DFT results

r2SCAN+rVV10 predicts that Cs2PdBi2 [Cmcm] has an enthalpy of formation of -0.37 eV per atom.

r2SCAN meta-GGA gives Cs2AuAlAs2 [Ibam] an enthalpy of formation of -0.63 eV per atom.

r2SCAN meta-GGA predicts that V4FeP [I422, no. 97] has an enthalpy of formation of -0.42 eV per atom.

r2SCAN+rVV10 predicts that TlLaCu2O4 [P4/mmm] has an enthalpy of formation of -1.63 eV per atom.